Computed values

| compound | symmetry | method | result |
|---|---|---|---|
| SbPoCl | P63mc | r2SCAN+rVV10 | exfoliation energy 24.3 meV/Å²; exfoliation energy 125 meV/atom; layer step in vacuum level 1.68 eV; layer thickness between outermost nuclei 3.36 Å |
| titanium(IV) telluride (TiTe2) | P-3m1, No. 164 | r2SCAN+rVV10 | exfoliation energy 22.2 meV/Å²; exfoliation energy 92 meV/atom; layer states at Fermi level 0.44 per eV per atom; layer work function 4.95 eV; layer thickness between outermost nuclei 3.43 Å |
| WCoTeO6 | P21212, No. 18 | r2SCAN+U+rVV10 | exfoliation energy 37.3 meV/Å²; exfoliation energy 55 meV/atom; layer ionisation energy 7.86 eV |
| GaSbO3 | R-3 | r2SCAN+rVV10 | exfoliation energy 15.4 meV/Å²; exfoliation energy 34 meV/atom; layer ionisation energy 5.80 eV |
| Mg2Al2Te2Se3 | P-3m1 | r2SCAN+rVV10 | exfoliation energy 14.8 meV/Å²; exfoliation energy 23 meV/atom; layer ionisation energy 5.37 eV |
| GaCuCaBa | R3m, No. 160 | r2SCAN+rVV10 | exfoliation energy 34.9 meV/Å²; exfoliation energy 144 meV/atom; layer states at Fermi level 0.39 per eV per atom; layer step in vacuum level 0.14 eV; layer thickness between outermost nuclei 3.83 Å |
| Ba2Bi2Se5 | P-3m1 | r2SCAN+rVV10 | exfoliation energy 18.6 meV/Å²; exfoliation energy 34 meV/atom; layer ionisation energy 6.61 eV |
| Ge3As2Te6 | R-3m, No. 166 | r2SCAN+rVV10 | exfoliation energy 20.7 meV/Å²; exfoliation energy 28 meV/atom; layer ionisation energy 4.56 eV |
| FeCeCl6 | C2/m, No. 12 | r2SCAN+U+rVV10 | exfoliation energy 13.2 meV/Å²; exfoliation energy 62 meV/atom; layer ionisation energy 7.44 eV; layer electron affinity 6.64 eV; layer thickness between outermost nuclei 3.55 Å |
| CrAsSe4 | C2/m, No. 12 | r2SCAN+rVV10 | exfoliation energy 19.6 meV/Å²; exfoliation energy 74 meV/atom; exfoliation energy from a better stacking 19.9 meV/Å²; layer states at Fermi level 0.26 per eV per atom; layer work function 5.84 eV |
| ULi2I6 | P-31c, No. 163 | r2SCAN+rVV10 | exfoliation energy 11.9 meV/Å²; exfoliation energy 62 meV/atom; layer ionisation energy 6.12 eV |
| Re2YbO8 | P-3m1, No. 164 | r2SCAN+rVV10 | exfoliation energy 26.4 meV/Å²; exfoliation energy 81 meV/atom; layer ionisation energy 5.03 eV |
| LuSBr | Pmmn, No. 59 | r2SCAN+rVV10 | exfoliation energy 13.4 meV/Å²; exfoliation energy 46 meV/atom; layer ionisation energy 7.07 eV; layer electron affinity 3.75 eV; layer thickness between outermost nuclei 6.05 Å |
| PdO2 | P63mc | r2SCAN+rVV10 | exfoliation energy 26.5 meV/Å²; exfoliation energy 71 meV/atom; layer ionisation energy 7.93 eV; layer electron affinity 6.15 eV |
| C14H9Cu2N5S2 | P21, No. 4 | r2SCAN+rVV10 | exfoliation energy 26.2 meV/Å²; exfoliation energy 33 meV/atom; exfoliation energy without relaxing the layer 34.5 meV/Å²; layer ionisation energy 3.12 eV |
| GaAsS4 | P21/c, No. 14 | r2SCAN+rVV10 | exfoliation energy 15.1 meV/Å²; exfoliation energy 60 meV/atom; layer ionisation energy 6.39 eV; layer electron affinity 4.23 eV; layer thickness between outermost nuclei 3.54 Å |
| TiNaI4 | P2/m, No. 10 | r2SCAN+U+rVV10 | exfoliation energy 11.7 meV/Å²; exfoliation energy 62 meV/atom; layer ionisation energy 6.42 eV |
| PdTa2Se2S4 | C2/m, No. 12 | r2SCAN+rVV10 | exfoliation energy 22.2 meV/Å²; exfoliation energy 76 meV/atom; layer states at Fermi level 0.16 per eV per atom; layer band overlap 0.31 eV; layer work function 5.57 eV |
| beryllium selenide (BeSe) | P4/nmm, No. 129 | r2SCAN+rVV10 | exfoliation energy 15.3 meV/Å²; exfoliation energy 51 meV/atom; layer ionisation energy 6.25 eV; layer electron affinity 2.67 eV; layer thickness between outermost nuclei 2.68 Å |
| Ti3SbS8 | R-3m, No. 166 | r2SCAN+rVV10 | exfoliation energy 17.4 meV/Å²; exfoliation energy 62 meV/atom; exfoliation energy from a better stacking 19.1 meV/Å²; layer states at Fermi level 0.27 per eV per atom; layer work function 5.95 eV |
| tantalum disulphide (TaS2) | R3m, No. 160 | r2SCAN+rVV10 | exfoliation energy 21.8 meV/Å²; exfoliation energy 69 meV/atom; layer ionisation energy 6.13 eV |
| SnSe2 | P-3m1 | r2SCAN+rVV10 | exfoliation energy 16.9 meV/Å²; exfoliation energy 71 meV/atom; layer ionisation energy 6.33 eV |
| niobium(IV) selenide (NbSe2) | P-6m2, No. 187 | r2SCAN+rVV10 | exfoliation energy 14.1 meV/Å²; exfoliation energy 49 meV/atom; exfoliation energy from a better stacking 22.4 meV/Å²; layer ionisation energy 5.61 eV |
| C6H18HgMnN4Sb2Se5 | P-1, No. 2 | r2SCAN+rVV10 | exfoliation energy 18.9 meV/Å²; exfoliation energy 20 meV/atom; layer ionisation energy 3.84 eV; layer electron affinity 2.20 eV |